DFT results

Formula	Space group	Case	Theory	Result
Al1 Au2 Mn1	P6₃/mmc, #194	neutral Al-on-Mn antisite, supercell of 32 atoms	r²SCAN	mean outward displacement of first-shell atoms from the defect site -0.027 angstrom; maximum host-atom displacement 0.080 angstrom
Zr3Ni4Bi2Sb2	Fmm2	Lu substituting for Zr (site 2 of 2), 1 in 9	r²SCAN	unit-cell parameter a 8.667 angstrom; unit-cell parameter b 8.651 angstrom; c lattice constant 12.28 angstrom; mean distance between the dopant and its 4 nearest neighbours 2.665 angstrom; relative variation of the volume per atom 0.690 %